KNaMnSe₃ (P-1, no. 2) was studied in r2SCAN+rVV10, where its volume equals 25.7 Å³ per atom.
Within r2SCAN meta-GGA, W₂RhIr₉ (P4/mmm, no. 123) is found to have a states at Fermi level with spin-orbit coupling of 0.75 per eV per atom and a cohesive energy with spin-orbit coupling of 6.72 eV/atom.